DFT results

crystal & symmetry & case & functional & result & experiment \\
\hline
rutile (titanium(IV) oxide) & - & (001) biaxial strain, ε = +0.75% & PBEsol & cell parameter a 4.626 angstrom; length of lattice vector c 2.925 angstrom; crystal density 4.238 g/cm^3; ⟨d_NN⟩ 1.942 angstrom; shortest Ti nearest-neighbour distance 1.942 angstrom; longest Ti–neighbour distance in the first coordination sphere 1.994 angstrom & unstrained TiO2 (rutile, P42/mnm): a = 4.593, c = 2.961 Å, density 4.25 g/cm³ (synthetic) \\
cesium lutetium bromide (Cs3LuBr6) & Fm-3m, no. 225 & at 1 GPa & r²SCAN & calculated E_g^dir 4.893 eV & - \\
silver magnesium gallium selenide (AgMg2GaSe4) & Pmn2_1, no. 31 & (010) biaxial strain, ε = +3.6% & CHGNet 0.3.0 (machine-learned potential) & total energy per atom referenced to zero strain 9.069 meV/atom; average in-plane stress (σ_xx + σ_yy)/2 (tensile > 0) 1.679 GPa & - \\
GaAlBN3 & P3m1 & - & PET-OMat-S (machine-learned potential) & E_form -0.75 eV/atom & - \\